First-principles data

HISS + transition-state theory with r2SCAN prefactors run on hydrogen interstitial (H_i) in a-In-Si-Zn-O with In:Si:Zn = 3:1:2, 145-atom sample no. 2 (remark: a learned potential made the glass; the activation energy is too high, to judge by measurements on In-Ga-Zn oxides) finished: log10 diffusion coefficient (cm²/s) of the defect with charge +1 at T = 100 °C = -21.1, log10 diffusion coefficient (cm²/s) of the defect with charge +1 at T = 200 °C = -16.8, log10 diffusion coefficient (cm²/s) of the defect with charge +1 at T = 300 °C = -14.0, log10 diffusion coefficient (cm²/s) of the defect with charge +1 at T = 400 °C = -12.1
rev-vdW-DF2 run on adsorbed SiH2CH3 on the mixed Ru/Si-terminated (110) surface of CsCl-type RuSi with a precoverage of 13.4 O atoms per nm², 0.97 nm² cell (remark: the surface itself rearranges; the layer rearranges into a lower form than its reference; the layer has a lower arrangement that the search missed; may include a further rebuilding of the surface) finished: shortest Si-Ru distance (adsorbate Si, surface Ru) = 2.45 angstrom, shortest bond from adsorbate Si to surface Si = 2.90 angstrom, d(C–H) in the adsorbate = 1.10 angstrom, d(C–Si) in the adsorbate = 1.88 angstrom, r_max(Si–H), adsorbate-internal bonds = 1.51 angstrom
LAK on r2SCAN geometries run on amorphous InGaZnO4, O atom (bonded to 1 Ga and 2 Zn; 3.73 Å from the defect) at an O vacancy with one H 2.3 Å away (charge -1; as H on metal; the missing O was bonded to 3 In and 1 Ga; the metals nearest to the vacant site are In at 1.9 Å, In at 1.9 Å, Ga at 2.1 Å, In at 2.6 Å and Ga at 3.6 Å) (remark: such values missed their lab check; a learned potential made the glass; it may ionize in a larger cell; metals trap two of the electrons, and in HSE06 such forms are almost never as stable as charge +1) finished: ¹⁷O C_Q = 2.69 MHz
HSE06 hybrid DFT run on HfZrO4 (P21), Pb on Hf's site, an ordered alloy (remark: a further charge may be stable) finished: q_max (stable charge states) = 0.00 e, lower limit of the stable charge states = -2 e
r2SCAN meta-GGA run on rhombohedral germanium telluride (R3m), polar rhombohedral structure, in biaxial tension in (10-10), equal strains in the plane, free along its normal finished: stiffness of the softest long-wavelength acoustic mode at 4% biaxial strain = 0.3 GPa
HSE06 ΔSCF run on a-Al2O3/a-In3GaZn2O8 stack, O atom (bonded to 1 Al at 1.73 Å, 1 Zn at 1.94 Å and 1 In at 2.06 Å; 2.8 Å from the defect's centre; 0.2 Å into the amorphous In3GaZn2O8 from the interface) at an O vacancy with added H (charge +1; 0.8 Å into the amorphous In3GaZn2O8 from the interface) in a stack (remark: atoms' shifts narrowly missed their lab check; one small model of the interface) finished: O 1s XPS peak shift toward higher binding energy from the average position inside the amorphous In3GaZn2O8 before the defect is introduced = 0.94 eV
transition-state theory on PBEsol with r2SCAN+rVV10's prefactor run on Co/Ag(111) (single adatom, B step, triangular microfacet) (remark: the same calculation in r2SCAN+rVV10 missed its lab check on barriers) finished: jump rate per path over the step edge to the lower terrace at 25 °C = 1200 s⁻¹, jump rate per path over the step edge to the lower terrace at 100 °C = 87000 s⁻¹, jump rate per path over the step edge to the lower terrace at 250 °C = 1.2e+07 s⁻¹, jump rate per path over the step edge to the lower terrace at 400 °C = 1.8e+08 s⁻¹
binary-encounter-Bethe (BEB) theory on G0W0 levels//ωB97X-D3(BJ) run on gaseous AlCl(NEt2), name: chloro(diethylamido)aluminium (remark: this method missed its lab check) finished: peak total electron-impact ionisation cross-section = 20.9 Å²
transition-state theory on r2SCAN+rVV10 run on adsorbed Fe monomer on clean NiSi(010) (Miller indices referred to the Pnma cell with shortest edge b) (remark: this method missed its lab check on barriers; probably depends on the cell's size; functionals disagree on its spin; the thin slab distorts; the surface is metastable, as it has a lower form) finished: single-path hopping rate in the most favourable direction at 25 °C = 4.5e-05 s⁻¹, single-path hopping rate in the most favourable direction at 100 °C = 0.12 s⁻¹, single-path hopping rate in the most favourable direction at 250 °C = 1000 s⁻¹, single-path hopping rate in the most favourable direction at 400 °C = 160000 s⁻¹
HISS run on silicon, tin–indium defect pair (SnSi–InSi), net spin 1 μB at charge 0 and 0 μB at charge -1 (remark: the pair isn't bound at some charges) finished: ΔQ in the one-dimensional configuration coordinate diagram (0/-1) = 1.60 amu^½ Å, largest atom displacement on changing charge state, 0/-1 = 0.08 angstrom
harmonic transition-state theory on RPBE//rev-vdW-DF2 run on CH3OH* → CH3O* + H* on Mo(321) precovered with 3.0 (CH3)3CN/nm², 1.67 nm² cell (remark: the layer has a lower arrangement that the search missed; the search may have missed a lower arrangement of the layer; any barrier to entering the layer is left out) finished: log10 of the reactive sticking coefficient at 300 °C, neglecting site blocking by the layer = -6.3
BEEF-vdW on rev-vdW-DF2 geometries run on pristine (0001) facet of Co, ordered monolayer of the phosphonic acid C12H11O3P (R-PO(OH)2 → RPO3H* + ½ H2, R = biphenyl-4-yl), 3.81 molecules per nm², 2 per cell (remark: not checked against measurements; uncertain by about 0.2 μB) finished: adsorbate-induced shift in the spin moment of the FM slab = -0.1 μB per molecule